Computed values

MACE-MPA-0 (machine-learned potential) predicts that CsMg₃CdP₃ in No. 25 (on the lattice of CsMg3CdAs3) has a bulk modulus of 25 GPa.
DFT-PBEsol gives ZnMoO₃ in No. 161 a bulk modulus of 208 GPa.
PET-OMat-S (machine-learned potential) predicts that ordered YHf₁.₅Zr₀.₅Rh₃ in No. 107 has a bulk modulus of 135 GPa.
DFT-r2SCAN predicts that GeHfO₃ in No. 160 has a bulk modulus of 134 GPa.
SevenNet-l3i5 (machine-learned potential) gives MgCd2Zn3Te6 in P3m1 a bulk modulus of 38 GPa.
DFT-PBEsol gives KTcCl₆ in No. 166 a bulk modulus of 16 GPa.
PET-OMat-S (machine-learned potential) predicts that ordered MoSn₀.₅Ge₀.₅ in No. 160 has a bulk modulus of 153 GPa.
SevenNet-l3i5 (machine-learned potential) predicts that NbW₆Mo in No. 123 has a bulk modulus of 272 GPa.
DFT-HSE06 gives Mo₄AlGeC₂ in No. 187 a bulk modulus of 222 GPa.
PET-OMat-S (machine-learned potential) predicts that VGe₂ (vanadium digermanide) in No. 139 has a bulk modulus of 130 GPa.
DFT-HSE06 gives BaZn₂ in No. 74 a bulk modulus of 27 GPa.
DFT-PBEsol predicts that ordered Ta₀.₄Nb₀.₆ in No. 139 has a bulk modulus of 192 GPa.
DFT-r2SCAN predicts that Ta₈Ru₃Cd in No. 123 has a bulk modulus of 215 GPa.
DFT (LDA) gives Nb2MnFeIr2Al2 in P-4m2 a bulk modulus of 251 GPa.
HISS predicts that FeCo2Zn in Fm-3m has a bulk modulus of 122 GPa.
SevenNet-0 (machine-learned potential) predicts that K6H2ClF3 in Cm has a bulk modulus of 19 GPa.
WC predicts that Li4HfS4 in I-42m has a bulk modulus of 25 GPa.
MACE-MPA-0 (machine-learned potential) predicts that Pd₅Mg in No. 189 has a bulk modulus of 124 GPa.
PET-MAD-S 1.6 (machine-learned potential) predicts that Na₂TlInBr₄ in No. 74 has a bulk modulus of 21 GPa.
vdW-DF-cx gives PoPBr in No. 156 a bulk modulus of 48 GPa.
vdW-DF-cx gives In2Si in Fm-3m a bulk modulus of 46 GPa.
DFT-PBEsol predicts that LiHfCoGe in No. 216 (on the lattice of LiHfIrGe) has a bulk modulus of 83 GPa.
DFT-PBEsol gives NbB₄ in No. 71 a bulk modulus of 255 GPa.
MACE-MPA-0 (machine-learned potential) predicts that Ru₃Ni₂Cu in No. 156 has a bulk modulus of 223 GPa.
DFT-PBEsol predicts that UAsS in No. 139 has a bulk modulus of 108 GPa. In the lab, UAsS (P4/nmm) shows a bulk modulus of 105 GPa.
Stillinger-Weber (force field) gives ordered ZnSe₀.₂₅S₀.₂₅Te₀.₅ in No. 40 a bulk modulus of 85 GPa.
PET-OMat-S (machine-learned potential) predicts that SrNiPt3S5O3 in Cm has a bulk modulus of 49 GPa.
PET-OMat-S (machine-learned potential) predicts that MnNbO₃ in No. 167 has a bulk modulus of 173 GPa.
SevenNet-l3i5 (machine-learned potential) predicts that Pd₃Cu₂ in No. 166 has a bulk modulus of 172 GPa.
DFT-r2SCAN gives MgY₂SiO₆ in No. 148 a bulk modulus of 185 GPa.
SevenNet-0 (machine-learned potential) gives LaCoNiGa₅ in No. 12 a bulk modulus of 88 GPa.
DFT-PBEsol gives MgSn₄N₅ in No. 71 a bulk modulus of 142 GPa.